Computed values

Crystal & Space group & Functional & Result \\
\hline
Li2PaTe3 & C2/m & r²SCAN+rVV10 & heat of formation -1.11 eV atom⁻¹ \\
Sr4Cu3Zn & Pmm2 & r2SCAN meta-GGA & reflectivity (450 nm) 52 %; reflectivity (550 nm) 67 %; reflectivity (633 nm) 67 %; reflectivity (650 nm) 66 % \\
MnAlO5P & P2_1/c & r²SCAN+U & elastic stiffness constant C11 150 GPa; elastic stiffness constant C12 55.5 GPa; elastic stiffness constant C13 59.9 GPa; elastic stiffness constant C22 141 GPa; elastic stiffness constant C23 49.1 GPa; elastic stiffness constant C33 125 GPa \\
C8H3F2NO & P212121 & r²SCAN+rVV10 & hole eff. mass (a direction) 4.2 m_0; hole effective mass along the b axis 17 m_0 \\
MnFeNb4O12 & P21 & r²SCAN+U & minimum Nb–O interatomic distance 1.80 Å; minimum Fe–O interatomic distance 2.09 Å; minimum Mn–O interatomic distance 2.13 Å \\
Au3Ag2 & I4/mmm & r2SCAN meta-GGA & atomic volume 17.4 Å³ per atom \\
Ti2Ir2BiSb & Pm & r²SCAN shifted to the HSE06 gap & theoretical absorption onset energy minus bandgap 0.52 eV; direct absorption onset at α = 10 μm⁻¹ 2.44 eV; α at 589 nm (direct transitions only) 0.40 per μm; ideal PCE at 0.5 μm absorber thickness (direct transitions only) 14.8 % \\
C12H11CdN9O3 & C2 & r²SCAN+rVV10 & heat of formation -0.12 eV atom⁻¹ \\
UGeTe4 & Cmc2_1 & r²SCAN+rVV10 & heat of formation -0.53 eV atom⁻¹ \\
SrNi3In2 & P6/mmm & r2SCAN meta-GGA & unscreened Drude plasma energy 4.23 eV; minimum unscreened plasma energy over polarizations 2.35 eV; energy of the lowest plasmon mode 6.91 eV; −ε_1/ε_2 at 633 nm 0.66; fraction of incident sunlight absorbed by an opaque specimen 40 %; luminous transmittance of a 10 nm thick film 50 % \\
V2LiO5 & Pmn2_1 & HSE06 hybrid DFT & theoretical band-gap energy 2.59 eV \\
Rh6BaGe4 & P-6m2 & r2SCAN meta-GGA & Ge 4p electron count per atom (filled states) 2.7; band center ε_4p − E_F of occupied Ge states -3.87 eV \\
Np3Hg2KCl12 & C2/m & r²SCAN+U & avg. Bader vol. (K) 22.1 Å³; avg. Bader vol. (Hg) 47.4 Å³; avg. Bader vol. (Np) 19.5 Å³; avg. Bader vol. (Cl) 34.7 Å³ \\
CdMnBr4 & R-3m & r²SCAN+U+rVV10 & elastic stiffness constant C11 56.2 GPa; elastic stiffness constant C12 19.4 GPa; elastic stiffness constant C13 9.8 GPa; elastic stiffness constant C33 24.7 GPa; elastic stiffness constant C44 6.0 GPa; elastic stiffness constant C14 -1.8 GPa \\
SnAl5Ca3Ba2 & P-6m2 & r2SCAN meta-GGA & ħω_p 2.15 eV; root-mean-square Fermi velocity 4.43 ×10⁵ m/s; ρλ 49.4 ×10⁻¹⁶ Ω m²; lowest plasma frequency ω_p 1.49 eV; Drude plasma energy (maximum over directions) 2.41 eV; ρ × λ (best axis) 39.1 ×10⁻¹⁶ Ω m² \\
In4Mg7Ca3 & C2/m & r2SCAN meta-GGA & minimum Mg–In interatomic distance 2.89 Å; minimum Ca–In interatomic distance 3.30 Å \\
Zn2Rh2Si & P4/mbm & r2SCAN meta-GGA & reflectivity (450 nm) 43 %; reflectivity (550 nm) 47 %; reflectivity (633 nm) 52 %; reflectivity (650 nm) 52 % \\
CuRhCoNb & F-43m & r2SCAN meta-GGA & minimum Co–Cu interatomic distance 2.60 Å; minimum Nb–Co interatomic distance 2.60 Å; minimum Nb–Rh interatomic distance 2.60 Å \\
AlGaSb2 & R3m & r²SCAN+rVV10 & minimum Ga–Sb interatomic distance 2.65 Å; minimum Al–Sb interatomic distance 2.66 Å \\
Np2AgTl2Se6 & P-1 & r²SCAN+rVV10 & density of states at the Fermi level with spin-orbit coupling 0.67 per eV per atom \\
MoBaON2 & C222_1 & r²SCAN+SOC & valence-band spin splitting 0.00 meV; conduction-band spin splitting 0.00 meV \\
Sc6C2O3N & C2/m & r2SCAN meta-GGA & shear modulus of elasticity 137 GPa; tensile modulus 329 GPa; Poisson ratio (ν) 0.20; density ρ 4.22 g/cm³; bulk modulus (K) 184 GPa; A^U 0.03 \\
NpY2PbO8 & Cmmm & r2SCAN meta-GGA & minimum Np–O interatomic distance 2.02 Å; minimum Pb–O interatomic distance 2.04 Å; minimum Y–O interatomic distance 2.24 Å \\
Zr5HfN4 & C2/m & r2SCAN meta-GGA & real part of the dielectric function at 633 nm 0.72; imaginary part of the relative permittivity at 633 nm 20 \\